DFT results

| compound | space group | system | functional | remark | result |
|---|---|---|---|---|---|
| cubic NiO3Sr | - | neutral V_Ni center, supercell of 40 atoms | PBEsol+DMFT | - | largest local d moment surviving at long times in the paramagnet 0.204 Bohr magnetons; max. d-shell μ_inst 1.267 Bohr magnetons |
| triclinic S7SeV2W2 | P1 | Sb_V center (site 1 of 2), 1 of 4 replaced | PBEsol+DMFT | - | largest local d moment surviving at long times in the paramagnet 0.631 Bohr magnetons; max. d-shell μ_inst 1.878 Bohr magnetons |
| orthorhombic Co3Mo(001) surface | Pmmn | slab thickness = 8.8 Å | PBEsol+DMFT | - | largest local d moment surviving at long times in the paramagnet 0.900 Bohr magnetons; max. d-shell μ_inst 1.862 Bohr magnetons; quasiparticle mass enhancement 1.861 |
| rhombohedral FeRh4Si2(10-11) surface | R-3m | slab thickness = 6.9 Å | PBEsol+DMFT | - | largest local d moment surviving at long times in the paramagnet 2.813 Bohr magnetons; max. d-shell μ_inst 2.979 Bohr magnetons |
| tetragonal CoFeMnPd | P4mm | - | PBEsol+DMFT | - | largest local d moment surviving at long times in the paramagnet 3.379 Bohr magnetons; max. d-shell μ_inst 3.580 Bohr magnetons |
| rhombohedral Co4Ga3Sn | R-3m | Si_Sn center, 1 of 4 replaced | PBEsol+DMFT | - | largest local d moment surviving at long times in the paramagnet 0.371 Bohr magnetons; max. d-shell μ_inst 1.381 Bohr magnetons |
| monoclinic Cr2O8RbSc | C2/m | neutral Cr_i center, supercell of 36 atoms | PBEsol+DMFT | - | largest local d moment surviving at long times in the paramagnet 2.917 Bohr magnetons; max. d-shell μ_inst 3.056 Bohr magnetons |
| tetragonal Fe4Mo | I4/m | - | PBEsol+DMFT | - | largest local d moment surviving at long times in the paramagnet 1.536 Bohr magnetons; max. d-shell μ_inst 2.223 Bohr magnetons |
| tetragonal FeNi4Zn3 | P4/mmm | - | PBEsol+DMFT | - | largest local d moment surviving at long times in the paramagnet 2.415 Bohr magnetons; max. d-shell μ_inst 2.679 Bohr magnetons |
| Nb3W4Mo4 | - | (100) film, about 14 Å thick (on the ordered crystal's own axes), with Co for the outermost W | PBEsol+DMFT | - | largest local d moment surviving at long times in the paramagnet 0.542 Bohr magnetons; max. d-shell μ_inst 1.789 Bohr magnetons; quasiparticle mass enhancement 1.409 |
| Co2IrW | - | slab model of the (010) surface, film thickness ca. 9 Å, Miller–Bravais indices {10-10} in the hexagonal parent, Rh substitution at the outermost Ir positions | PBEsol+DMFT | - | largest local d moment surviving at long times in the paramagnet 0.322 Bohr magnetons; max. d-shell μ_inst 1.503 Bohr magnetons; quasiparticle mass enhancement 1.406 |
| cubic GaMnNiRu | F-43m | neutral Ru_Ga center, supercell of 32 atoms | PBEsol+DMFT | - | largest local d moment surviving at long times in the paramagnet 3.466 Bohr magnetons; max. d-shell μ_inst 3.653 Bohr magnetons |
| orthorhombic MgNiO3(100) surface | Pnma | slab thickness = 5.1 Å | PBEsol+DMFT | - | largest local d moment surviving at long times in the paramagnet 0.000 Bohr magnetons; max. d-shell μ_inst 1.265 Bohr magnetons |
| tetragonal CoTi4Zr | P4/mmm | - | PBEsol+DMFT | - | largest local d moment surviving at long times in the paramagnet 0.278 Bohr magnetons; max. d-shell μ_inst 1.664 Bohr magnetons; quasiparticle mass enhancement 1.229 |
| wolframite-type NiO4W | - | Y_W center, 1 of 4 replaced | PBEsol+DMFT | not the ground state | largest local d moment surviving at long times in the paramagnet 1.806 Bohr magnetons; max. d-shell μ_inst 1.865 Bohr magnetons |
| LuFe4Al8 | I4/mmm | - | PBEsol+DMFT | - | largest local d moment surviving at long times in the paramagnet 0.923 Bohr magnetons; max. d-shell μ_inst 1.884 Bohr magnetons |